First-principles data

formula & symmetry & method & formation energy [eV/atom] \\
\hline
Eu2NiWO6 & No. 87 & r²SCAN & -2.62 \\